Computed values

When an O atom (bonded to 1 In and 3 Zn; 3.00 Å from the defect) at an O vacancy holding one H (charge +1; as H on metal; the missing O was bonded to 1 In and 3 Zn; nearest metals Zn at 1.8 Å, In at 2.1 Å, Zn at 2.4 Å, Zn at 2.4 Å and In at 3.6 Å) in amorphous In-Ga-Zn-O (In:Ga:Zn = 5:1:6) is calculated with HSE06 on r2SCAN geometries (remark: such values missed their lab check; a learned potential made the glass), the quadrupole coupling C_Q of ¹⁷O is 2.71 MHz.
We ran r2SCAN on an O atom (bonded to 2 In and 2 Ga at 1.88 to 2.27 Å) in amorphous InGaO_x (In/Ga = 1/1) (undefected host, quenched structure no. 4) (remark: such values missed their lab check; a learned potential made the glass) and found that its quadrupole coupling C_Q of ¹⁷O is -3.35 MHz and its field-gradient asymmetry η is 0.48.
When an O atom (bonded to 2 In, 1 Ga and 1 Zn; 3.29 Å from the defect) at an O vacancy (charge +2; the missing O was bonded to 1 Ga and 3 Zn; nearest metals Zn at 2.1 Å, Zn at 2.6 Å, Zn at 2.7 Å, Ga at 2.9 Å and In at 3.5 Å) in amorphous InGaZnO4 is calculated with r2SCAN (remark: such values missed their lab check; a learned potential made the glass), the quadrupole coupling C_Q of ¹⁷O is 2.49 MHz and the field-gradient asymmetry η is 0.72.
We ran r2SCAN on an O atom (bonded to 4 In at 2.15 to 2.38 Å) in amorphous In-Ga-Zn-O (In:Ga:Zn = 10:1:1) (undefected host, quenched structure no. 2) (remark: such values missed their lab check; a learned potential made the glass) and found that its quadrupole coupling C_Q of ¹⁷O is 2.78 MHz and its field-gradient asymmetry η is 0.48.
We ran HSE06 on r2SCAN geometries on an O atom (bonded to 3 In at 2.05 to 2.12 Å) in amorphous In-Ga-Zn-O (In:Ga:Zn = 4:2:3) (undefected host, quenched structure no. 6) (remark: such values missed their lab check; a learned potential made the glass) and found that its quadrupole coupling C_Q of ¹⁷O is 6.50 MHz.
We ran LAK on r2SCAN geometries on an O atom (neighbours Ga at 1.86 Å (which has 4 O), Ga at 2.02 Å (6 O), Ga at 2.13 Å (5 O), Ga at 2.20 Å (4 O); 2.82 Å from the defect) at an O vacancy holding two H (charge 0; as two H on metals; the missing O was bonded to 1 In and 2 Ga; nearest metals Ga at 2.1 Å, Ga at 2.4 Å, In at 2.5 Å, Ga at 2.9 Å and Ga at 3.3 Å) in amorphous In-Ga-Zn-O (In:Ga:Zn = 1:4:1) (remark: such values missed their lab check; a learned potential made the glass; the sign means little, as η is near 1) and found that its quadrupole coupling C_Q of ¹⁷O is -3.26 MHz and its field-gradient asymmetry η is 0.99.
We ran HSE06 on r2SCAN geometries on an O atom (bonded to 1 Ga and 3 Zn; 3.32 Å from the defect) at an O vacancy (charge 0; the missing O was bonded to 1 In, 1 Ga and 2 Zn; nearest metals In at 1.4 Å, Zn at 1.8 Å, Zn at 2.6 Å, Ga at 3.0 Å and Ga at 3.6 Å) in amorphous In-Ga-Zn-O (In:Ga:Zn = 3:1:2) (remark: such values missed their lab check; a learned potential made the glass) and found that its quadrupole coupling C_Q of ¹⁷O is -2.57 MHz.
When an O atom (bonded to 3 In at 2.10 to 2.15 Å) in amorphous In-Ga-Zn-O (In:Ga:Zn = 5:1:3) (undefected host, quenched structure no. 1) is calculated with r2SCAN (remark: such values missed their lab check; a learned potential made the glass), the quadrupole coupling C_Q of ¹⁷O is 3.69 MHz and the field-gradient asymmetry η is 0.27.
When an O atom (bonded to 1 Ga and 3 Zn; 2.84 Å from the defect) at an O vacancy holding one H (charge -1; as H on metal; the missing O was bonded to 1 In and 2 Zn; nearest metals Zn at 1.6 Å, Zn at 1.9 Å, In at 2.0 Å, Zn at 3.0 Å and Zn at 3.1 Å) in amorphous In-Ga-Zn-O (In:Ga:Zn = 1:1:2) is calculated with r2SCAN (remark: such values missed their lab check; a learned potential made the glass; it may ionize in a larger cell; metals trap two of the electrons, and in HSE06 such forms are almost never as stable as charge +1; the sign means little, as η is near 1), the quadrupole coupling C_Q of ¹⁷O is 2.02 MHz and the field-gradient asymmetry η is 0.93.
We ran r2SCAN with semicore states on an O atom (bonded to 1 In and 2 Ga at 1.82 to 2.25 Å) in amorphous In-Ga-Zn-O (In:Ga:Zn = 2:2:1) (undefected host, quenched structure no. 7) (remark: such values missed their lab check; a learned potential made the glass) and found that its quadrupole coupling C_Q of ¹⁷O is 4.47 MHz.
When an O atom (bonded to 1 In and 2 Ga; 3.20 Å from the defect) at an O vacancy holding one H (charge +1; as H on metal; the missing O was bonded to 2 In and 1 Ga; nearest metals Ga at 1.8 Å, In at 2.1 Å, In at 2.2 Å, Ga at 3.1 Å and Ga at 3.2 Å) in amorphous In-Ga-Zn-O (In:Ga:Zn = 1:3:2) is calculated with HSE06 on r2SCAN geometries (remark: such values missed their lab check; a learned potential made the glass), the quadrupole coupling C_Q of ¹⁷O is 5.68 MHz.
We ran r2SCAN on an O atom (bonded to 3 In at 2.05 to 2.20 Å) in amorphous In-Ga-Zn-O (In:Ga:Zn = 2:1:1) (undefected host, quenched structure no. 1) (remark: such values missed their lab check; a learned potential made the glass; the sign means little, as η is near 1) and found that its quadrupole coupling C_Q of ¹⁷O is -3.93 MHz and its field-gradient asymmetry η is 0.94.
When an O atom (bonded to 2 In and 1 Ga at 1.92 to 2.24 Å) in amorphous In-Ga oxide (In:Ga = 3:1) (defect-free, quenched sample 3) is calculated with LAK on r2SCAN geometries (remark: such values missed their lab check; a learned potential made the glass), the quadrupole coupling C_Q of ¹⁷O is 2.60 MHz.
We ran HSE06 on r2SCAN geometries on an O atom (bonded to 2 In and 1 Zn; 2.72 Å from the defect) at an O vacancy (charge +2; the missing O was bonded to 2 In and 1 Zn; nearest metals Zn at 2.1 Å, In at 2.2 Å, In at 2.3 Å, In at 3.3 Å and Zn at 3.5 Å) in amorphous In-Ga-Zn-O (In:Ga:Zn = 2:1:3) (remark: such values missed their lab check; a learned potential made the glass) and found that its quadrupole coupling C_Q of ¹⁷O is 6.14 MHz.
When an O atom (bonded to 3 In and 1 Zn; 3.09 Å from the defect) at an O vacancy holding two H (charge +2; as one H on metal and a hydroxyl; the missing O was bonded to 4 In and 1 Zn; nearest metals Zn at 2.0 Å, In at 2.3 Å, In at 2.6 Å, In at 2.7 Å and In at 2.8 Å) in amorphous In-Zn oxide (In:Zn = 5:1) is calculated with HSE06 on r2SCAN geometries (remark: such values missed their lab check; a learned potential made the glass), the quadrupole coupling C_Q of ¹⁷O is 2.92 MHz.
When an O atom (neighbours Ga at 1.87 Å (which has 4 O), Zn at 2.02 Å (4 O), Zn at 2.08 Å (4 O), Zn at 2.31 Å (4 O); 2.75 Å from the defect) at an O vacancy holding one H (charge +1; as H on metal; the missing O was bonded to 2 Ga and 1 Zn; nearest metals Zn at 1.9 Å, Ga at 1.9 Å, Ga at 1.9 Å, Ga at 3.2 Å and Ga at 3.4 Å) in amorphous In-Ga-Zn-O (In:Ga:Zn = 1:1:4) is calculated with r2SCAN (remark: such values missed their lab check; a learned potential made the glass), the quadrupole coupling C_Q of ¹⁷O is -3.52 MHz and the field-gradient asymmetry η is 0.62.
When an O atom (bonded to 1 In and 3 Zn; 2.95 Å from the defect) at an O vacancy (charge +2; the missing O was bonded to 2 In and 1 Zn; nearest metals In at 2.3 Å, Zn at 2.3 Å, In at 2.7 Å, Zn at 2.8 Å and Zn at 2.9 Å) in amorphous InZnO_x (In/Zn = 1/3) is calculated with HSE06 on r2SCAN geometries (remark: such values missed their lab check; a learned potential made the glass), the quadrupole coupling C_Q of ¹⁷O is 3.00 MHz.
When an O atom (bonded to 1 In, 1 Ga and 1 Zn at 1.86 to 2.13 Å) in amorphous In-Ga-Zn-O (In:Ga:Zn = 3:2:1) (undefected host, quenched structure no. 1) is calculated with HSE06 on r2SCAN geometries (remark: such values missed their lab check; a learned potential made the glass), the quadrupole coupling C_Q of ¹⁷O is 5.24 MHz.
When an O atom (bonded to 3 In and 1 Zn; 3.65 Å from the defect) at interstitial H (charge +1; as a hydroxyl; nearest metals Zn at 2.2 Å, Zn at 2.3 Å, In at 2.7 Å, In at 2.7 Å and In at 2.8 Å) in amorphous In-Ga-Zn-O (In:Ga:Zn = 4:1:1) is calculated with r2SCAN (remark: such values missed their lab check; a learned potential made the glass; includes a lasting rearrangement of the glass; the sign means little, as η is near 1), the quadrupole coupling C_Q of ¹⁷O is -1.39 MHz and the field-gradient asymmetry η is 0.99.
We ran HSE06 on r2SCAN geometries on an O atom (bonded to 3 Ga at 1.85 to 1.93 Å) in amorphous GaZnO_x (Ga/Zn = 5/1) (undefected host, quenched structure no. 1) (remark: such values missed their lab check; a learned potential made the glass) and found that its quadrupole coupling C_Q of ¹⁷O is 5.69 MHz.
We ran r2SCAN on an O atom (bonded to 3 Ga at 1.85 to 1.96 Å) (the higher in coupling of 2 such) in amorphous InGaO_x (In/Ga = 1/5) (undefected host, quenched structure no. 1) (remark: such values missed their lab check; a learned potential made the glass) and found that its quadrupole coupling C_Q of ¹⁷O is 4.92 MHz and its field-gradient asymmetry η is 0.68.